Computed values

r2SCAN+U gives trigonal TlFeOsO6 (P312, no. 149) a Re(ε) at 633 nm of 5.9 and an imaginary dielectric function ε_2(633 nm) of 6.4.